First-principles data

## Y6SbP4 (space group Cmcm)
r²SCAN+rVV10 results
calculated density: 4.76 g/cc
ΔE vs. competing phases: -2 meV atom⁻¹
E_coh: 5.58 eV/atom
DOS(EF): 0.37 per eV per atom

## Au3In2Ga (space group Cmcm)
r2SCAN meta-GGA results
calculated density: 12.27 g/cc
ΔE vs. competing phases: 33 meV atom⁻¹
E_coh: 3.21 eV/atom
DOS(EF): 0.29 per eV per atom